Computed values

Within a learned potential, TbMgAg [P-62m] (pair: Ag Mg) is found to have a cost of the cheapest exchange of two atoms by a learned potential, in cells that it relaxed and DFT didn't of 0.88 eV and a height of the lowest other order in the smallest cells, or in any if it lies clearly below the crystal, by a learned potential, in cells that it relaxed and DFT didn't of 76 meV per atom.

zircon-type VSmO4 (pair: Sm V) was studied in a learned potential, where its cost of the cheapest exchange of two atoms by a learned potential, in cells that it relaxed and DFT didn't equals 5.97 eV.

Within a learned potential, Ba3SrNb2O9 [P63/m] (pair: Ba Sr) is found to have a cost of the cheapest exchange of two atoms by a learned potential, in cells that it relaxed and DFT didn't of 0.78 eV and a height of the lowest other order in the smallest cells, or in any if it lies clearly below the crystal, by a learned potential, in cells that it relaxed and DFT didn't of 15 meV per atom.

TiAu2 [I4/mmm] (pair: Au Ti) was studied in a learned potential, where its cost of the cheapest exchange of two atoms by a learned potential, in cells that it relaxed and DFT didn't equals 1.99 eV and its height of the lowest other order in the smallest cells, or in any if it lies clearly below the crystal, by a learned potential, in cells that it relaxed and DFT didn't equals 135 meV per atom.